Computed values

CaHg2 (P6/mmm, hexagonal), (10-10) surface, terminated by Hg over Ca by r2SCAN meta-GGA → surface energy σ 0.96 J m-2
In4As3Te (I-42m), (101) surface, ending in half a plane of As over In by r²SCAN+rVV10 → surface energy σ 0.55 J m-2